First-principles data

Formula	Symmetry	Functional	Formation energy [eV/atom]	measured
Nb₃SBr₄Cl₃	P3m1, trigonal	r²SCAN+rVV10	-1.40	-
MgIr7	Fm-3m	DFT-r2SCAN	-0.15	-
Bi2(SeO3)2(SeO4)	C2/c	r²SCAN+rVV10	-1.06	-
Na2MnSiO4	Pc	DFT-r2SCAN	-2.40	-
double perovskite IrMgLa₂O₆	-	DFT-r2SCAN	-2.77	-
ScSeS	P-1	r²SCAN+rVV10	-1.73	-
BeCu₂GeSe₄	I4̄, tetragonal	DFT-HSE06	-0.51	-
Sr₅Si₂N₆	C2/c, monoclinic	DFT-r2SCAN	-1.20	-
TaRhO₄	I4₁md, tetragonal	DFT-r2SCAN	-2.19	-
RhPBr₂	C2/m, monoclinic	HSE06+D3	-0.41	-
In₂Sc₄O₉	P3̄c1, trigonal	r²SCANh	-3.17	-
InSc₂S₄	C2/m, monoclinic	DFT-r2SCAN	-1.70	-
ordered Hg₀.₂₅Zn₀.₇₅Se	Pmn2₁, orthorhombic	r²SCAN+rVV10	-0.67	-
InZn₃CuS₅	P1, triclinic	DFT-r2SCAN	-0.83	-
CoV₂O₁₀P₂	P2₁/c, monoclinic	r²SCAN+U	-2.38	-
cadmium(II) telluride	-	r²SCAN+rVV10	-0.52	formation enthalpy -100.8 kJ/mol (cubic, 298 K)